DFT results

PBEsol+DMFT gives monoclinic TiVO$_{4}$ (P2$_{1}$/m, No. 11) a largest long-lived d-shell local moment in the paramagnetic state of 0.962 μB and a maximum equal-time d-shell moment of 1.580 μB.

PBEsol+DMFT gives a Ge dopant on a Sn site (site 1 of 2) in triclinic MoReSn$_{2}$S$_{8}$ (P1, No. 1) (1 out of 6) a largest long-lived d-shell local moment in the paramagnetic state of 0.179 μB and a maximum equal-time d-shell moment of 1.768 μB.

PBEsol+DMFT gives Pt2Ni (I4/mmm) a largest long-lived d-shell local moment in the paramagnetic state of 0.349 μB, a maximum equal-time d-shell moment of 1.063 μB and a quasiparticle mass renormalization of 1.441.

PBEsol+DMFT predicts that a (100) thin film of Ir$_{2}$CoZn (thickness ≈ 9 Å) has a largest long-lived d-shell local moment in the paramagnetic state of 0.974 μB, a maximum equal-time d-shell moment of 1.647 μB and a quasiparticle mass renormalization of 1.642.

PBEsol+DMFT gives Rh substituting for Si (site 1 of 2) in B3Si (Imma) (1 in 8) a largest long-lived d-shell local moment in the paramagnetic state of 0.202 μB and a maximum equal-time d-shell moment of 1.130 μB.

PBEsol+DMFT gives a Cd dopant on a Co site (12-fold site) in cubic tetracobalt nitride (Pm-3m, No. 221) (1 out of 32) a largest long-lived d-shell local moment in the paramagnetic state of 1.770 μB and a maximum equal-time d-shell moment of 1.932 μB.

PBEsol+DMFT gives a Mn dopant on a Zn site (site 3 of 4) in monoclinic Cd$_{3}$Zn$_{4}$O$_{7}$ (Cm, No. 8) (1 out of 12) a largest long-lived d-shell local moment in the paramagnetic state of 4.810 μB and a maximum equal-time d-shell moment of 4.829 μB.

PBEsol+DMFT gives a Cr dopant on a Fe site in Heusler Co$_{2}$FeSi (1 out of 8) a largest long-lived d-shell local moment in the paramagnetic state of 2.902 μB and a maximum equal-time d-shell moment of 3.263 μB.

PBEsol+DMFT predicts that a neutral vacant In site in tetragonal PtPd$_{2}$In (P4/mmm, No. 123) (calculated in a cell of 32 atoms) has a largest long-lived d-shell local moment in the paramagnetic state of 0.051 μB and a maximum equal-time d-shell moment of 0.723 μB.

PBEsol+DMFT predicts that orthorhombic molybdenum tribromide (Pmmn, No. 59) has a largest long-lived d-shell local moment in the paramagnetic state of 2.089 μB and a maximum equal-time d-shell moment of 2.478 μB.

PBEsol+DMFT gives FeCu8 (I4/mmm) (remark: not the ground state) a largest long-lived d-shell local moment in the paramagnetic state of 2.415 μB and a maximum equal-time d-shell moment of 2.611 μB.

PBEsol+DMFT gives the (001) surface of monoclinic Ti$_{2}$WCu$_{4}$Al (P2$_{1}$/m, No. 11) (film thickness 11.3 Å) a largest long-lived d-shell local moment in the paramagnetic state of 0.736 μB, a maximum equal-time d-shell moment of 1.823 μB and a quasiparticle mass renormalization of 1.329.